Computed values

* amorphous Al2O3 with 7.2 F per nm², surface O atom (bonded to 3 Al, and to Ga of the adsorbate; 2.0 Å below the adsorbate-free surface's top heavy atom) beside intact adsorbed GaMe3, coverage 0.90 per nm²: r²SCAN on r²SCAN+rVV10 geometries (remark: one small patch, and a learned potential made the glass; the surface is metastable, as it has a lower form; at best metastable, as a reacted form is lower; a bond of the surface opens) Bader charge of O (ground state) -1.64 e, Bader charge of O (with the core hole, counting its charge) -0.96 e
* alpha-quartz SiO2 [P3221], Al on Si's site next to Mg on Si's site, charge -1, atom: O with 1 O at 1.51 Å, 1 Al at 1.88 Å and 1 Mg at 1.98 Å, 1.9 Å from the defect: r2SCAN meta-GGA Bader charge of O (ground state) -0.80 e
* monoclinic HfO2 [P21/c], Al on Hf's site next to interstitial H, charge 0, atom: O with 3 Hf at 2.05 to 2.11 Å, 2.9 Å from the defect: r2SCAN meta-GGA Bader charge of O (ground state) -1.30 e, change in the Bader charge of O (from the perfect crystal) 0.05 e